Formula & Symmetry & System & Method & Ideal tensile strength σ_ideal [GPa] & Tensile strain at maximum stress [%] \\
\hline
GaAuSr & Imm2, no. 44 & along: 0 1 1 & r2SCAN+rVV10 & 5.4 & 36 \\